Within DFT-PBEsol, HgPbSTe in R3m is found to have an energy of formation of -0.22 eV per atom.
Within DFT-r2SCAN, Zn3LiAg4 in Im-3m, no. 229 is found to have an energy of formation of -0.10 eV per atom.
Within PET-OMat-S (machine-learned potential), Al2CuCo in Pmn21, no. 31 is found to have an energy of formation of -0.32 eV per atom.
Within DFT-PBEsol, ordered Ge0.75Sn0.25 in P3m1, no. 156 is found to have an energy of formation of 0.06 eV per atom.